Simulation summary

When the (10-11) face of V6Fe7 (R-3m, rhombohedral) (11.8 Å film) is calculated with GGA-PBEsol (remark: doubtful), the work function is 4.28 eV. We ran GGA-PBEsol on the (010) face of Al2BAs3 (Imm2, orthorhombic) (11.4 Å film) and found that its ionization energy is 4.62 eV. When the (110) face of TiTaNbRh (P4mm, tetragonal) (9.0 Å film) is calculated with r²SCAN, the mean distance to the nearest neighbour is 2.673 Å, the distance between the film's outermost nuclei is 6.882 Å and the shortest distance between two atoms is 2.566 Å. When WSb2S (C2/m, monoclinic) is calculated with MACE-MPA-0 (machine-learned potential), the formation energy is -0.18 eV per atom.